Simulation summary

DFT-r2SCAN predicts that a (100) film of RhNi3 (about 8 Å thick ({0001} on the underlying hexagonal axes), with Co for the outermost Ni) has a net magnetic moment μ of 1.28 μ_B/atom.

DFT-PBEsol gives RuNi2Pt2Pd (I-4m2) a net magnetic moment μ of 0.08 μ_B/atom.

HSEsol gives the (0 0 1) face of nickel tungstate (NiWO<sub>4</sub>) (P2<sub>1</sub>/c) (5.0-Å-thick slab) a net magnetic moment μ of 0.33 μ_B/atom.

DFT-PBEsol predicts that Co<sub>6</sub>Ga<sub>2</sub>Al<sub>4</sub>ZnIn (C2/m) has a net magnetic moment μ of 0.11 μ_B/atom.

BLYP gives the (11-20) BaMnPtO<sub>6</sub> surface (P312) (5.1-Å-thick slab) a net magnetic moment μ of 0.11 μ_B/atom.

v2-sregTM gives the (11-20) PdNiCu<sub>2</sub> surface (R-3m) (7.8-Å-thick slab) a net magnetic moment μ of 0.10 μ_B/atom.

DFT-PBEsol predicts that a 2D sheet of CdCl2-type cobalt chloride (R-3m) (3-layer-thick film) has a net magnetic moment μ of 1.00 μ_B/atom.

DFT-PBEsol predicts that the (1 1 0) Ti<sub>4</sub>VPd<sub>3</sub> surface (P4/mmm) (4.1-Å-thick slab) has a net magnetic moment μ of 0.19 μ_B/atom.

DFT-r2SCAN predicts that the (1 0 1) V<sub>4</sub>GaGe surface (P4/mmm) (11.7-Å-thick slab) (remark: doubtful) has a net magnetic moment μ of 0.31 μ_B/atom.

HISS predicts that CoPt<sub>2</sub>Ni<sub>4</sub> (C2/m) has a net magnetic moment μ of 0.89 μ_B/atom.

mTASK predicts that Fe<sub>2</sub>CoNi<sub>5</sub> (Cmmm) has a net magnetic moment μ of 1.46 μ_B/atom.

DFT (LDA) predicts that MnFe<sub>4</sub>Ni (Amm2) has a net magnetic moment μ of 1.83 μ_B/atom.